An O atom (bonded to 4 In; 3.82 Å from the defect) at an O vacancy (charge 0; the missing O was bonded to 4 In; nearest metals In at 1.8 Å, In at 2.0 Å, In at 2.4 Å, In at 2.7 Å and In at 3.9 Å) in a-InGaZnO (In:Ga:Zn = 10:1:1) was studied in HSE06 on r²SCAN geometries (remark: such values missed their lab check; a learned potential made the glass), where its ¹⁷O quadrupolar coupling constant C_Q equals 1.22 MHz.

An O atom (bonded to 3 Zn; 3.77 Å from the defect) at interstitial H (charge -1; as H on metal; nearest metals Zn at 1.6 Å, Ga at 1.8 Å, Ga at 2.9 Å, Zn at 3.1 Å and Zn at 3.2 Å) in gallium zinc oxide (amorphous, 2 Ga per 1 Zn) was studied in r²SCAN (remark: such values missed their lab check; a learned potential made the glass; usually not the lowest form at this charge), where its ¹⁷O quadrupolar coupling constant C_Q equals 5.49 MHz and its asymmetry parameter of the nuclear quadrupole interaction equals 0.43.

An O atom (bonded to 1 In, 1 Ga and 1 Zn; 2.66 Å from the defect) at an O vacancy with one H 6.0 Å away (charge -1; as H on metal; the missing O was bonded to 1 In and 2 Ga; the metals nearest to the vacant site are In at 2.0 Å, Zn at 2.3 Å, Ga at 2.5 Å, Ga at 3.0 Å and In at 3.1 Å) in amorphous In-Ga-Zn oxide (In:Ga:Zn = 2:3:1) was studied in r²SCAN (remark: such values missed their lab check; a learned potential made the glass; it may ionize in a larger cell; metals trap two of the electrons, and in HSE06 such forms are almost never as stable as charge +1), where its ¹⁷O quadrupolar coupling constant C_Q equals 4.34 MHz and its asymmetry parameter of the nuclear quadrupole interaction equals 0.47.

Within HSE06 on r²SCAN geometries, an O atom (bonded to 3 In and 1 Ga; 1.79 Å from the defect) at an O vacancy (charge +2; the missing O was bonded to 4 In; nearest metals In at 2.1 Å, In at 2.2 Å, In at 2.4 Å, In at 2.7 Å and In at 3.2 Å) in indium gallium oxide (amorphous, 2 In per 1 Ga) (remark: such values missed their lab check; a learned potential made the glass) is found to have a ¹⁷O quadrupolar coupling constant C_Q of 2.27 MHz.